First-principles data

formula & symmetry & functional & theoretical energy band gap [eV] \\
\hline
CdSr2O3 & #15 & DFT (PBEsol) & 1.80 \\